formula	symmetry	case	functional	remark	surface formation energy [J/m^2]
Ru2Rh2NiAl5	P4mm	(110) surface plane, 8.4 Å thick film	GAM	doubtful: it includes the strain energy of another functional's geometry	2.50
NbMo3	Fm-3m	(110) surface plane, 6.7 Å thick film	SevenNet-0 (machine-learned potential)	-	2.49